a-Si3N4 with 4.3 NH2 sites/nm² and 4.3 NH sites/nm², band of the N-H stretch of weakly hydrogen-bonded NH bonded to Hf and two Si (one mode per cell) at the reacting site after the step N-H* + Hf(NMe2)4 → N-Hf(NMe2)3* + HNMe2, cell covering 1.2 square nanometres
functional: r2SCAN+rVV10
remark: such values missed their lab check in r2SCAN+rVV10; one small patch, and a learned potential made the glass; the product may have lower forms; rough for a hydrogen-bonded group
Morse estimate of the anharmonic vibrational wave number: 3122 cm^-1

Q³ α-cristobalite SiO2(101) surface (4.9 SiOH nm⁻²), band of the O-H stretch of hydrogen-bonded OH bonded to Si (the lower in wavenumber of 2 such; one mode per cell) at the reacting site after the step Hf-O-H* + GaMe3 → Hf-O-GaMe2* + CH4 (earlier: HfCl4 binds at O-H and loses Cl as HCl, then H2O replaces the grafted group's Cl with OH, releasing HCl (three times)), cell covering 1.6 square nanometres
functional: r2SCAN+rVV10
remark: such values missed their lab check in r2SCAN+rVV10; the product may have lower forms; rough for a hydrogen-bonded group
Morse estimate of the anharmonic vibrational wave number: 2713 cm^-1